Calculated properties

compound; symmetry; system; method; remark; result
CsI; -; (110) film, about 11 Å thick, with Tl for the outermost Cs; r2SCAN+D4; -; E_vac − E_VBM 6.0 eV
CaHF; F-43m, no. 216; -; PBE0@PBE; -; "theoretical widest gap in the density of states around E_F 7.027 eV; theoretical energy of the lowest unoccupied state relative to the highest occupied state 7.027 eV"
KRbMn2F6; Fm-3m, no. 225; -; r2SCAN; not the ground state; maximum local spin moment 4.631 μ_B
(11-20)-oriented CuPt-ordered GaAlAs2 surface; R3m, no. 160; 4.0 Å thick; PET-OMat-S (machine-learned potential); -; specific surface energy 0.5 J m⁻²